First-principles data

| Compound | Symmetry | Case | Functional | Result |
|---|---|---|---|---|
| rhombohedral ordered Ba<sub>0.5</sub>Sr<sub>0.5</sub>Te | #166 | - | r²SCAN+rVV10 | G-modulus 21 GPa; Young modulus 51 GPa |
| tetragonal Ba<sub>4</sub>Sc<sub>2</sub>Nb<sub>10</sub>O<sub>17</sub>F<sub>2</sub> | #139 | - | r2SCAN | heat of formation -2.86 eV/atom |
| Hf4Co2N | Fd-3m | - | a learned potential, on slabs that it relaxed and DFT didn't | area-weighted surface energy of the Wulff shape (MLIP-relaxed slabs, no DFT relaxation) 2.61 J/m^2; area fraction of the dominant facet family in the Wulff shape (MLIP-relaxed slabs, no DFT relaxation) 24 %; Wulff shape flatness (MLIP-relaxed slabs, no DFT relaxation) 1; elongation of the Wulff polyhedron based on surface slabs relaxed by a machine-learned force field instead of DFT 1; sphericity Ψ of the Wulff construction from slabs optimized with a machine-learned interatomic potential and not with DFT 0.99 |
| rhombohedral Mg<sub>2</sub>HfTiO<sub>6</sub> | #146 | neutral missing O atom (v<sub>O</sub>) | r2SCAN | vacancy-induced Δμ<sub>tot</sub> 0.00 μ_B |
| Ta3GaSi5 | C2 | (201) surface | r2SCAN | surface energy σ 2.06 J/m^2 |
| monoclinic W<sub>3</sub>O<sub>8</sub>(SO<sub>4</sub>) | #4 | (100) facet | HSE06, as a correction to r²SCAN+rVV10 | ionization energy (HSE06) 10.19 eV; hybrid-functional (HSE06) electron affinity at the most stable facet 7.32 eV |
| B4AsP3 | P3m1 | - | r²SCAN+rVV10 | incompressibility 164 GPa |
| MgCdZn2Se4 | I-4 | - | r²SCAN+rVV10 | computed bandgap energy 1.93 eV |
| orthorhombic Ga<sub>2</sub>SiO<sub>5</sub> | #58 | - | derived from HSE06, and from the study of self-trapping (r²SCAN, with the carrier's self-interaction removed), with any spin-orbit correction | computed separation of the self-trapped hole level from the CBM (any SOC correction included in the gap) 3.16 eV |
| monoclinic TaNbO<sub>5</sub> | #9 | - | r²SCAN+rVV10 | G-modulus 72 GPa; Young modulus 183 GPa |
| monoclinic Na<sub>2</sub>MgGeO<sub>4</sub> | #7 | - | r2SCAN | self-trapping energy for holes 0.79 eV; depth of the in-gap state of the self-trapped hole 2.00 eV |
| gamma-Mg<sub>2</sub>SiO<sub>4</sub> | - | - | r2SCAN | conduction-band density of states effective mass 0.41 mₑ; hole density-of-states effective mass 22.86 mₑ; minimum energy separation to the next conduction band for states near the CBM 1.89 eV; electron effective mass in the lightest direction 0.41 mₑ; largest principal value of the conduction-band effective mass tensor 0.41 mₑ; magnitude of the exchange splitting of the conduction band edge 0.00 eV |